Calculated properties

Task: estimate the DFT (PBEsol) result for CrPt5 [P4/mmm, #123].
Answer: C33 402.0 GPa, C44 90.80 GPa, largest single-site spin moment (m_max) 0.410 μ_B, Voigt-Reuss-Hill Poisson ratio ν_VRH 0.344, longitudinal wave speed cL in a polycrystal 4.611 km s⁻¹ and aggregate shear-wave velocity VS 2.246 km s⁻¹

Task: estimate the DFT (PBEsol) result for PtAu4Cu3 [Pmmm].
Answer: V/N 14.7 Å³ per atom

Task: estimate the MACE-MPA-0 (machine-learned potential) result for Pd2GaS3 [Cm, #8].
Answer: isotropic shear modulus μ (Hill approximation) 19.10 GPa, VRH Young's modulus 52.23 GPa, Voigt-Reuss-Hill Poisson ratio ν_VRH 0.367, longitudinal wave speed cL in a polycrystal 4.106 km s⁻¹, aggregate shear-wave velocity VS 1.879 km s⁻¹ and Debye temperature (elastic) 234.7 K

Q: What does BEEF-vdW give for WSeS [Imm2] (remark: doubtful: it includes the strain energy of another functional's geometry)?
A: The energy relative to the C2/m ordering with 65% unlike pairs is 0.853 meV/atom.